Simulation summary

CuN4H12I4 (space group C2/m) by r2SCAN+U+rVV10 => mean Bader charge (Cu) 1.06 e, mean Bader charge (N) -1.15 e, mean Bader charge (H) 0.41 e, mean Bader charge (I) -0.36 e
BaCuIn (space group Pnma) by r²SCAN => states at the Fermi level 0.19 per eV per atom
SrMgBi2 (space group P4/nmm) by r2SCAN+rVV10 => wavelength (dip in reflectance) 700 nm, reflectance (dip in reflectance) 20 %
CaRu4P12 (space group Im-3) by r²SCAN => permittivity at 633 nm (ε1) 15, permittivity at 633 nm (ε2) 3.7
Cs2AlBSe4 (space group C2) by HSE => computed least direct gap 3.95 eV, computed band gap with spin-orbit coupling 3.66 eV
ZnIr2S4 (space group Fd-3m) by r²SCAN => bulk modulus 122 GPa
BaGd2S4 (space group Pnma) by HSE => computed band gap 2.62 eV
C12H16FNO4 (space group P-1) by r2SCAN+rVV10 => elastic constant (C45) -3.8 GPa, elastic constant (C46) -0.3 GPa, elastic constant (C56) 1.4 GPa
Hf2RhGa3 (space group Cm) by r²SCAN => electrons per atom (filled shells, Hf 5d) 3.0, band centre from the Fermi level (filled shells, Hf 5d) -2.43 eV, electrons per atom (filled shells, Rh 4d) 8.3, band centre from the Fermi level (filled shells, Rh 4d) -2.86 eV, electrons per atom (filled shells, Ga 4s) 1.0, band centre from the Fermi level (filled shells, Ga 4s) -7.29 eV
KIn(C2O4)2·4H2O (space group I41/a) by r2SCAN+rVV10 => hole mass (in the ab plane) 5.8 m_e, hole mass (along c) 28 m_e
FeB-type YbCu by r²SCAN => interband ε2 (0.5 eV) 87, interband ε2 (0.75 eV) 66, interband ε2 (1 eV) 41, interband ε2 (1.25 eV) 35, interband ε2 (1.5 eV) 24, interband ε2 (2 eV) 14
YCuMo2O8 (space group P1) by r²SCAN => electron mass (at 22° from [011]) 0.97 m_e, electron mass (at 16° from c) 1.5 m_e, electron mass (at 10° from the normal to the bc plane) 6.9 m_e